the BI2⁺ + Br + 2e⁻ channel in electron ionization of gaseous BBrI2 was studied in r²SCAN-D4//ωB97X-D3(BJ) (remark: not checked against measurements), where its thermodynamic threshold (T = 0 K) equals 10.96 eV. Within B2GP-PLYP-D3(BJ)//ωB97X-D3(BJ), the gas-phase ion-pair formation e⁻ + SnCl4(thf) → SnCl4⁻ + THF⁺ + e⁻ (thf: tetrahydrofuran) (remark: not checked against measurements) is found to have a thermodynamic threshold (T = 0 K) of 7.48 eV. Within ωB97M-V//ωB97X-D3(BJ), the gas-phase ion-pair formation e⁻ + InMe2(CH2SiMe3) → InMe(CH2SiMe3)⁺ + CH3⁻ + e⁻ (remark: not checked against measurements) is found to have a thermodynamic threshold (T = 0 K) of 8.29 eV. Within B2GP-PLYP-D3(BJ)//ωB97X-D3(BJ), the capture of a free electron by vapor-phase ScH2(OH) with dissociation to ScH2⁻ + OH (remark: not checked against measurements) is found to have a thermodynamic threshold (T = 0 K) of 5.04 eV.